First-principles data

reaction Ru(PhEt)(chd)(g) → Ru(s) + PhEt(g) + C6H6(g) + H2(g), PhEt: ethylbenzene, chd: 1,3-cyclohexadiene; r2SCAN+rVV10//rev-vdW-DF2 (remark: this method missed its lab check, putting depositions too far uphill); reaction energy without zero-point or thermal corrections: -0.83 eV; ΔrG at 200 °C, pi = 1 bar for every gas: -2.51 eV; ΔrG at 300 °C, pi = 1 bar for every gas: -2.81 eV; ΔrG at 400 °C, pi = 1 bar for every gas: -3.11 eV
reaction 2 AlH3(N(CH3)3)(g) + MoI4(g) → Mo(s) + 2 AlHI2(g) + 2 N(CH3)3(g) + 2 H2(g); RPBE//rev-vdW-DF2 (remark: this method missed its lab check, putting depositions too far uphill); reaction energy without zero-point or thermal corrections: -2.17 eV; ΔrG at 200 °C, pi = 1 bar for every gas: -4.23 eV; ΔrG at 300 °C, pi = 1 bar for every gas: -4.62 eV; ΔrG at 400 °C, pi = 1 bar for every gas: -5.01 eV
the reaction Rh(C2H4)2(acac)(g) + 19/2 O3(g) → Rh(s) + 2 C2H4(g) + 3 CO2(g) + 2 CO(g) + 19/2 O2(g) + 7/2 H2O(g), acac: acetylacetonate; rev-vdW-DF2 (remark: this method missed its lab check, putting depositions too far uphill); reaction energy without zero-point or thermal corrections: -29.44 eV; ΔrG at 200 °C, pi = 1 bar for every gas: -36.32 eV; ΔrG at 300 °C, pi = 1 bar for every gas: -37.73 eV; ΔrG at 400 °C, pi = 1 bar for every gas: -39.11 eV